First-principles data

[transition-state theory on RPBE//r2SCAN+rVV10] β-Si₃N₄(0001) with NH₂ and NH coverages of 6.0 and 6.0 nm⁻², etch step (*N)2(*NH)SiF + HF(g) → (*N)2SiF2···*NH2 (HF adding across the Si-N back bond (to *NH); biaxially strained by +4%), in-plane cell area of 1.62 nm² (remark: r2SCAN+rVV10 missed its lab check on barriers; a higher saddle may lie on the way): log10 of the rate of crossing the barrier in s⁻¹ (from the gas at 1 Torr, per free site, 250 °C) = -8.1, log10 of the rate of crossing the barrier in s⁻¹ (from the gas at 1 Torr, per free site, 600 °C) = -3.9, log10 of the rate constant of crossing the barrier in s⁻¹ (from the adsorbed state, 25 °C) = -13.5, log10 of the rate constant of crossing the barrier in s⁻¹ (from the adsorbed state, 250 °C) = -2.4, log10 of the rate constant of crossing the barrier in s⁻¹ (from the adsorbed state, 600 °C) = 3.6
[PBE0-D3(BJ)//ωB97X-D3(BJ)] gas-phase dissociative ionization e⁻ + BH(OiPr) → BH⁺ + OiPr + 2 e⁻ (remark: not checked against measurements): thermochemical threshold energy at 0 K = 14.89 eV
[HSE06 on r2SCAN geometries] InGaZnO4 (R3m) with Hf on 11.1% of the In sites (1.4×10²¹ cm⁻³), crystal with Ga and Zn in separate layers, periodic array of neutral dopants, at the undoped r2SCAN lattice, site symmetry m, no spin-orbit coupling (remark: not checked against measurements; another form is close in energy, and other methods may prefer it): band velocity relative to the undoped band's (corrected for the array's band folding, at the Fermi surface) = 1, spectral weight kept by the unfolded band (at the Fermi surface) = 97 %, share of the band on Hf (at the Fermi surface) = 1.2 %, share of the band on the replaced atom before doping (at the Fermi surface) = 2.9 %
[LAK] oxygen vacancy in TiN(001)/m-ZrO₂(010)/TiN(001) stack with 5.5 extra O atoms per nm², in the m-ZrO₂ dielectric, 7.1 Å from the terminating plane of the electrode at interface 1, first shell of 4 Zr, density per area 9.2×10¹³ cm⁻² (remark: one site in one model; another charge is nearly as low): charge state at the electrode's Fermi level = 1 e, number of Bader electrons that the electrode gains from the defect = 0.38
[harmonic transition-state theory on rev-vdW-DF2] CH₃OH* → CH₂OH* + H* on Mo(110) precovered with 2.7 CH₂CHCH₂/nm², A = 1.12 nm² (remark: this method missed its lab check on clean surfaces' barriers): log10 of the forward rate constant in s⁻¹ (200 °C) = 6.0, log10 of the forward rate constant in s⁻¹ (300 °C) = 7.2, log10 of the forward rate constant in s⁻¹ (400 °C) = 8.1, log10 of the backward rate constant in s⁻¹ (300 °C, per site at unit coverages) = 3.4
[PBEsol (partly with r2SCAN force constants) + T-matrix and Boltzmann transport] 3C-SiC in F-43m, Fe on Si's site, charge -1, 5 unpaired electrons, no free-carrier scattering (remark: the same calculation in r2SCAN missed its lab check on dopants that give free carriers; the defect's scattering is probably a little low; leaves out scattering by the defect's spin or reorientation; may not be converged in the phonon mesh): lattice thermal conductivity at 300 K (1e17 defects/cm³) = 482 W/(m K), lattice thermal conductivity at 300 K (1e18 defects/cm³) = 470 W/(m K), lattice thermal conductivity at 300 K (1e19 defects/cm³) = 402 W/(m K), lattice thermal conductivity at 300 K (1e20 defects/cm³) = 241 W/(m K), lattice thermal conductivity at 300 K (1e21 defects/cm³) = 114 W/(m K)
[binary-encounter-Bethe (BEB) theory on Hartree-Fock orbitals with an ωB97M-V threshold] gaseous Si(O)HBr, name: bromohydridooxosilicon (remark: not checked against measurements): electron-impact ionization rate coefficient (Maxwellian electrons, kT = 2 eV) = 1.6e-16 m³/s, electron-impact ionization rate coefficient (Maxwellian electrons, kT = 3 eV) = 1.5e-15 m³/s, electron-impact ionization rate coefficient (Maxwellian electrons, kT = 5 eV) = 1.1e-14 m³/s, electron-impact ionization rate coefficient (Maxwellian electrons, kT = 10 eV) = 5.7e-14 m³/s
[HSE06 on r2SCAN geometries] amorphous mixed oxide of indium, gallium and zinc in the atomic proportions 4:2:3, O atom (bonded to 3 In and 1 Zn; 3.37 Å from the defect) at an O vacancy (charge 0; the missing O was bonded to 3 In and 1 Zn; nearest metals In at 1.7 Å, In at 2.1 Å, Zn at 2.4 Å, In at 2.7 Å and Zn at 3.1 Å) (remark: such values missed their lab check; a learned potential made the glass; it may ionize in a larger cell): quadrupole coupling C_Q of ¹⁷O = 2.85 MHz
[r2SCAN on HSE06 geometries] monoclinic hafnium oxide, Mo-on-Hf substitution, charge -2, spin 1, about C1 symmetry, nucleus: O with 3 Hf at 2.11 to 2.19 Å and 1 Mo at 2.36 Å, 2.36 Å from the atom with the most spin (remark: this charge is never the stable one): quadrupole coupling eQVzz/h of ¹⁷O = -0.91 MHz, net spin on the atom (in its Voronoi cell) = 0.044 electrons
[HSE06] anatase TiO2 in I41/amd, Fe on Ti's site, charge +2, spin 2, about Cs symmetry, nucleus: O with 1 Fe at 1.84 Å and 2 Ti at 1.98 Å, 1.84 Å from the atom with the most spin (remark: a lower, rearranged state exists): net p spin on the atom (in its PAW sphere) = 0.006 electrons
[DD-PBE0 on HSE06 geometries] zincite (zinc oxide), oxygen–zinc divacancy, charge state +1, total spin 1/2, approximate point group C1: net spin on all the O atoms = 0.98 electrons, net spin on all the Zn atoms = 0.02 electrons
[LAK on r2SCAN geometries] amorphous In-Zn mixed oxide with a molar In-to-Zn ratio of 5:1, In atom (bonded to 6 O; 3.35 Å from the defect) at an O vacancy holding one H (charge +1; as H on metal; the missing O was bonded to 4 In; nearest metals In at 2.2 Å, In at 2.3 Å, In at 2.5 Å, In at 2.7 Å and Zn at 2.9 Å) (remark: such values missed their lab check, which had only other elements; a learned potential made the glass): quadrupole coupling C_Q of ¹¹⁵In = 173 MHz